Calculated properties

(100) RuCuAl4 surface [I422], 9.0 Å slab by PBE → surface energy 1.59 J/m2
(001) GdN surface [Fm-3m], 19.7 Å slab by PBE (remark: doubtful) → density of states within about 0.2 eV of the Fermi level 0.031 states/eV per atom, spin polarisation near the Fermi level 81.26 %
Au [Fm-3m], neutral N in an interstitial position, 27-atom simulation cell by PBEsol → largest shift of a host atom 0.143 Å
Si2GeN4 [P21/m], (010) surface, 4.4 Å film by PBEsol → electron affinity 5.07 eV
YNi, (001)-cut slab, about 11 Å thick, with aluminum in place of the outermost nickel by PBEsol → mean distance to the nearest neighbour 2.624 Å, height between the outermost atoms 10.03 Å, distance from a replaced site to the nearest atom of the rest of the film 2.422 Å
TiMo2 [Fmmm] by PBE → density of states within about 0.2 eV of the Fermi level 1.060 states/eV per atom, mean Fermi velocity 4.495 10⁵ m/s
(10-11) RhCo surface [R-3m], 9.0 Å slab by PBEsol → density of states within about 0.2 eV of the Fermi level 1.455 states/eV per atom, spin polarisation near the Fermi level -18.87 %, largest spin moment on one atom 1.827 μB
wurtzite InP [P63mc], (10-10) surface, 3.6 Å film by PBE → ionization potential 5.30 eV [lab value: InP (F-43m): ionisation energy 5.75 eV]